Calculated properties

ScHf₃C₂O₂ (P3m1); r²SCAN; density of states N(E) averaged over approximately EF ± 0.2 eV: 0.278 states/eV per atom
MnFe2Ni (P4/mmm), -0.8% biaxial strain in the (001) plane; OFR2 (remark: doubtful); density of states N(E) averaged over approximately EF ± 0.2 eV: 0.931 states/eV per atom; Fermi velocity averaged over the Fermi surface: 3.375 10⁵ m/s; spin polarisation of the electronic states near the Fermi level: 15.89 %; maximum local spin moment: 2.043 Bohr magnetons
SbB₂NAs₂ (Imm2), at 3 GPa; r2SCAN+D3(BJ); density of states N(E) averaged over approximately EF ± 0.2 eV: 0.218 states/eV per atom
Cu₃In₂Bi (Amm2), at 10 GPa; r²SCAN; density of states N(E) averaged over approximately EF ± 0.2 eV: 0.306 states/eV per atom
MgTiPt₄Ga₂ (Amm2), on the lattice of MgScPt4Ga2; optPBE-vdW; density of states N(E) averaged over approximately EF ± 0.2 eV: 0.386 states/eV per atom
Cs2NaVI6 (P-3m1), +1.5% shear strain between [1-100] and [0001]; MS0 (remark: doubtful: the average over energy may be far from the value at the Fermi level itself, and can even change the other way); density of states N(E) averaged over approximately EF ± 0.2 eV: 0.527 states/eV per atom
corundum-type V₂O₃, +3.38% shear strain between [0001] and [11-20]; OFR2; density of states N(E) averaged over approximately EF ± 0.2 eV: 0.614 states/eV per atom; spin polarisation of the electronic states near the Fermi level: 97.75 %; maximum local spin moment: 1.873 Bohr magnetons; vs measured: unstrained V2O3 (R-3c): ordered moment 1.2 μB (for V)
BaCu₂Bi₄ (Cmmm), +1.6% biaxial strain in the (010) plane; vdW-DF; density of states N(E) averaged over approximately EF ± 0.2 eV: 0.501 states/eV per atom
1T-VTe2 (P-3m1); LDA; density of states N(E) averaged over approximately EF ± 0.2 eV: 0.843 states/eV per atom; Fermi velocity averaged over the Fermi surface: 3.049 10⁵ m/s; maximum local spin moment: 0.000 Bohr magnetons; spin polarisation of the electronic states near the Fermi level: -0.66 %
Cr₈Al (C2/m), on the lattice of V8Al; TM; density of states N(E) averaged over approximately EF ± 0.2 eV: 0.928 states/eV per atom
BaSrRhGe (R3m); r2SCAN-L; density of states N(E) averaged over approximately EF ± 0.2 eV: 0.985 states/eV per atom; Fermi velocity averaged over the Fermi surface: 2.530 10⁵ m/s
V₂PdCu (P4/mmm), +3% shear strain between [001] and [110]; HSE06; density of states N(E) averaged over approximately EF ± 0.2 eV: 0.599 states/eV per atom; Fermi velocity averaged over the Fermi surface: 4.240 10⁵ m/s; energy relative to the unstrained structure: 4.218 meV per atom; shear stress τ: 3.413 GPa
fcc Cu; PBEsol; density of states N(E) averaged over approximately EF ± 0.2 eV: 0.296 states/eV per atom; Fermi velocity averaged over the Fermi surface: 10.98 10⁵ m/s; shear modulus (VRH average): 58.93 GPa; Hill-averaged Young's modulus: 158.1 GPa; elastic tensor component C11: 206.1 GPa; elastic tensor component C12: 146.0 GPa; vs measured: shear modulus 46 GPa (99.90% pure), Young's modulus 130 GPa (soft), C11 176 GPa (single crystal, 0 K), C12 122.5 GPa (fcc, single crystal, 298 K)
NbRu2Zn (Fm-3m); vdW-DF2; density of states N(E) averaged over approximately EF ± 0.2 eV: 0.924 states/eV per atom; Fermi velocity averaged over the Fermi surface: 3.387 10⁵ m/s
Nb₂C (P3̄m1); LDA; density of states N(E) averaged over approximately EF ± 0.2 eV: 0.492 states/eV per atom; Fermi velocity averaged over the Fermi surface: 2.896 10⁵ m/s
BaPtAl₂ (Cmcm); PBEsol+U+SOC; density of states N(E) averaged over approximately EF ± 0.2 eV: 0.585 states/eV per atom
NiAgSn2 (P21/m), on the lattice of NiCuSn2; HSE12s; density of states N(E) averaged over approximately EF ± 0.2 eV: 0.261 states/eV per atom
TiNiCo2 (P4/mmm); LAK (remark: doubtful); density of states N(E) averaged over approximately EF ± 0.2 eV: 0.411 states/eV per atom; Fermi velocity averaged over the Fermi surface: 3.717 10⁵ m/s; spin polarisation of the electronic states near the Fermi level: -84.34 %; maximum local spin moment: 1.474 Bohr magnetons
LaPd₂ (Fd3̄m); r²SCAN (remark: doubtful: two programs disagree under PBEsol); density of states N(E) averaged over approximately EF ± 0.2 eV: 0.464 states/eV per atom
CaAl₂ (R3̄m); MN15-L; density of states N(E) averaged over approximately EF ± 0.2 eV: 0.336 states/eV per atom; Fermi velocity averaged over the Fermi surface: 8.077 10⁵ m/s
La₂AgPb (Fm3̄m); WC; density of states N(E) averaged over approximately EF ± 0.2 eV: 1.073 states/eV per atom; Fermi velocity averaged over the Fermi surface: 2.278 10⁵ m/s
Ti₃V₂N₄ (C2/m), at 12 GPa; HSE06; density of states N(E) averaged over approximately EF ± 0.2 eV: 0.155 states/eV per atom
Ni2CuAl3 (P3m1); mBEEF; density of states N(E) averaged over approximately EF ± 0.2 eV: 0.409 states/eV per atom
ZrIr2Co (P4/mmm), -3.6% biaxial strain in the (100) plane; PBEsol (remark: doubtful: the average over energy may be far from the value at the Fermi level itself, and can even change the other way); density of states N(E) averaged over approximately EF ± 0.2 eV: 0.851 states/eV per atom